DFT results

| Formula | Case | Theory | Remark | Gibbs energy of the reactant complex relative to the separated reactants (25 °C) [kJ/mol] | Gibbs energy of the first transition state relative to the separated reactants (Si-O forms, Si-Si breaks and H transfer, 25 °C) [kJ/mol] | Gibbs energy of the intermediate relative to the separated reactants (with the bond broken and a new group on the center, 25 °C) [kJ/mol] | Gibbs energy of the second transition state relative to the separated reactants (2 H transfers, 25 °C) [kJ/mol] | Gibbs energy of the product complex relative to the separated reactants (25 °C) [kJ/mol] |
|---|---|---|---|---|---|---|---|---|
| aqueous cleavage of the Si-Si bond of SiH(OH)-SiH2 in the ring SiH(OH)(SiH2)4 (a cluster model of amorphous silicon) by water | adduct-free direct route in pure H₂O, 3 explicit waters in addition to the reactants | r2SCAN-D4/SMD//B3LYP-D4 | this method missed its lab check | 10.0 | 83.2 | 53.9 | 49.1 | -84.3 |